Simulation summary

Crystal	System	Theory	Remark	Result
hydroxylated monoclinic HfO2(-111), with 2.3 terminal OH and 2.3 bridging OH per nm²	etch step *Hf + *OH + HF(g) + HF(g) → *Hf-F + HF(g) + H2O(g) (HF turning OH into H2O, with a second HF as the proton's relay), 1.31 nm² cell	ωB97M-V//r2SCAN+rVV10	not checked against measurements; a better way to the gas may need less	energy required to desorb both product molecules into the gas phase 2.40 eV
(001) face of tetragonal SrTiO3, SrO-terminated and hydroxylated, with 3.3 OH bridging pairs of Sr and 3.3 lattice OH per nm²	etch step *Sr + *OH + HF(g) + HF(g) → *Sr-F + HF(g) + H2O(g) (HF turning OH into H2O, with a second HF as the proton's relay, with its F going to Sr), in-plane supercell area: 1.21 nm2	rev-vdW-DF2//r2SCAN+rVV10	not checked against measurements; a better way to the gas may need less; other bonds change too; the surface is metastable, as it has a lower form	energy required to desorb both product molecules into the gas phase 2.66 eV
α-cristobalite SiO2(101) with 4.9 NH2 per nm²	etch step (*O)SiF3 + HF(g) + H2O(g) → *OH + H2O(g) + SiF4(g) (HF breaking the last Si-O back bond, with H2O as the proton's relay; once the site has reacted with 2 HF), 1.63 nm² cell	HSE06-D3(BJ)//r2SCAN+rVV10 with a ωB97M-V cluster correction	not checked against measurements; a better way to the gas may need less; the surface is metastable, as it has a lower form	energy change on desorption of both gaseous product molecules 0.86 eV